Calculated properties

| formula | symmetry | case | method | volume [Å³ per atom] |
|---|---|---|---|---|
| CaPb3Ge2O8 | No. 5 | +0.5% uniaxial strain along [010] | DFT (r2SCAN) | 15 |